DFT results

1. Sn diffusion along the coincidence interface of Cu(111) with O-terminated α-quartz SiO2(0001), matched at 4:1 surface cells, rotated by 0°, SiO2 strained by 2.8% and 2.8%: DFT-PBEsol (remark: the same calculation in r2SCAN missed its lab check; an idealized interface) E_seg relative to the most stable bulk Cu site (negative = bound) -0.81 eV
2. clean GaAs(001) with the β2(2×4) reconstruction, neutral Se atom on As's site, lateral cell area of 2.55 nm²: HSE06-D3(BJ)//r2SCAN+rVV10 (remark: r2SCAN+rVV10 missed its lab check; includes a rearrangement of the surface; the reference has a trapped carrier, so it depends on that one's depth) segregation energy from the seventh atomic layer to the third atomic layer (a fourfold site) (negative if favourable) -0.40 eV, segregation energy from the seventh atomic layer to the third atomic layer (a threefold site next to one anion) (negative if favourable) -1.07 eV
3. Mo-site W at the symmetric tilt grain boundary with (114) boundary plane and [1-10] tilt axis in C11b MoSi2, one impurity atom per 0.81 nm²: DFT-r2SCAN (remark: not checked against measurements) energy of the solute at its most stable segregation site minus that on a substitutional site in bulk MoSi2 0.02 eV
4. indium gallium oxide (amorphous, 1 In per 1 Ga), nearest metal to an H on metal at an O vacancy holding two H (charge +2): DFT-r2SCAN (remark: such values missed their lab check; a learned potential made the glass; some sites aren't minima in HSE06) ⁷¹Ga QCC magnitude (C_Q), avg. of 7 sites where the metal is Ga 18.8 MHz, absolute ⁷¹Ga C_Q (lowest of 7 sites where that metal is Ga) 9.6 MHz, upper end of the range of unsigned ⁷¹Ga quadrupole couplings C_Q at 7 such gallium sites 25.9 MHz, ⁷¹Ga NMR C_Q magnitude spread (1σ, 7 sites where that atom is Ga) 6.2 MHz
5. indium gallium oxide (amorphous, 2 In per 1 Ga), In atom (bonded to 6 O; 3.48 Å from the defect) at an O vacancy holding one H (charge -1; as H on metal; the missing O was bonded to 2 In and 2 Ga; nearest metals In at 1.9 Å, Ga at 1.9 Å, Ga at 2.1 Å, In at 2.6 Å and Ga at 3.5 Å): LAK on r2SCAN geometries (remark: such values missed their lab check, which had only other elements; a learned potential made the glass; metals trap two of the electrons, and in HSE06 such forms are almost never as stable as charge +1) indium-115 quadrupolar coupling C_Q -249 MHz
6. cubic scandium sesquioxide, point defect Ni_Sc, at the 8a Wyckoff position with 6 O nearest neighbours, average distance 2.12 Å: DD-RSH-CAM (remark: this method missed its lab check on levels) PL band width W(300 K) for electron capture by the 0 state 0.73 eV
7. hydroxylated m-HfO2(-111) surface (OH coverage: 2.3 nm⁻² terminal, 2.3 nm⁻² bridging), band of the O-H stretch of OH bonded to Hf (one mode per cell) at the reacting site before the step O-H* + Si2Cl6 → O-Si(SiCl3)Cl2* + HCl (SiCl3 = trichlorosilyl), A_cell = 1.3 nm²: rev-vdW-DF2 average length of the stretching bonds 0.972 Å
8. a-InGaZnO (In:Ga:Zn = 5:1:6), O atom (bonded to 1 Ga and 2 Zn; 3.33 Å from the defect) at interstitial H (charge +1; as a hydroxyl; nearest metals In at 2.5 Å, In at 2.6 Å, In at 2.7 Å, Ga at 2.7 Å and Zn at 3.0 Å): HSE06 on r2SCAN geometries (remark: such values missed their lab check; a learned potential made the glass) C_Q (e²qQ/h) of ¹⁷O 5.54 MHz